DFT results

## BaScGe [I4/mmm]
DFT-r2SCAN results
compression modulus: 30 GPa

## Zr4Pb3C2 [P-6m2]
DFT-r2SCAN results
compression modulus: 93 GPa

## CsHf2Zr2N5 [R-3m]
DFT-r2SCAN results
compression modulus: 166 GPa

## La2ON [R-3m, No. 166]
DFT-r2SCAN results
compression modulus: 132 GPa

## Sc8ThN9 [P-3m1, No. 164]
DFT-r2SCAN results
compression modulus: 203 GPa

## Sr9Bi2Te6 [P-31m, No. 162]
r²SCAN+rVV10 results
compression modulus: 29 GPa

## EuPb2Bi [P4/mmm, No. 123]
r²SCAN+rVV10 results
compression modulus: 47 GPa

## Sc2Th5S8 [Immm, No. 71]
DFT-r2SCAN results
compression modulus: 102 GPa

## Ta2Al4C5 [R-3m, No. 166]
DFT-r2SCAN results
compression modulus: 223 GPa

## Cu7HgTeI7 [R3m]
DFT-r2SCAN results
compression modulus: 39 GPa

## CuIrTe2 [R-3m]
r²SCAN+rVV10 results
compression modulus: 73 GPa

## CsHf8N10 [P21/m]
r²SCAN+rVV10 results
compression modulus: 125 GPa

## RbNi12CuZn9Sb2 [P4/mmm, No. 123]
DFT-r2SCAN results
compression modulus: 87 GPa

## Rb2NaLiSr4I12 [C2/m, No. 12]
r²SCAN+rVV10 results
compression modulus: 12 GPa

## RbGaGe4Se10 [P-1]
r²SCAN+rVV10 results
compression modulus: 14 GPa

## CaO [P6_3/mmc, No. 194]
DFT-r2SCAN results
compression modulus: 94 GPa
lab value: CaO (Fm-3m): bulk modulus 112 GPa (300 K, adiabatic)